Calculated properties

Calculations on the (100) surface of La4O4TeS2 [Amm2] with r2SCAN yield a surface energy of 0.75 J m⁻².